Computed values

compound; space group; functional; net magnetic moment [μB/atom]
Zn8(TeO)(O2)7; R3; r²SCANh; 0.00
Y3SiS2; Immm; r2SCAN meta-GGA; 0.00